Simulation summary

crystal; space group; system; theory; relative surface area of the {0 1 14} family on the equilibrium crystal shape (ECS) [%]
K2Ti5N7; R-3m; face: (0 1 14); r²SCAN; 74